[r2SCAN molecular dynamics] Si(100)-(2×1), with one Br on each dimer atom, one impact of a neutral 50 eV Ar atom, incident along the normal, aimed at a point 0.1 Å from the highest Si atom, on a line that passes 0.77 Å from Br 2.1 Å above the top and 0.10 Å from Si at the top, slab at 0 K (remark: not checked against measurements; one trajectory, not a mean): rotational and vibrational kinetic energy of the SiBr ejected from the front (as it comes clear) = 0.68 eV
[ωB97X-D3(BJ)] gas-phase reaction NiCl2 + HN(CH3)2 → Ni(N(CH3)2)Cl + HCl: Ni-N distance (new bond, first product) = 1.77 Å, MBO(Ni–N) for the new bond in the first product = 1.07, Ni Hirshfeld charge (first product) = 0.34 e, interatomic distance R(H-Cl) of the newly created bond in the second product = 1.28 Å, Mayer bond order of the second product's new hydrogen–chlorine bond = 0.99